BaPdGa₃ (space group I4mm)
functional: MACE-MPA-0 (machine-learned potential)
G_Hill: 23.39 GPa
E_Hill: 60.39 GPa
stiffness matrix element C11: 76.28 GPa
stiffness matrix element C12: 22.91 GPa
stiffness matrix element C13: 38.97 GPa
stiffness matrix element C33: 84.84 GPa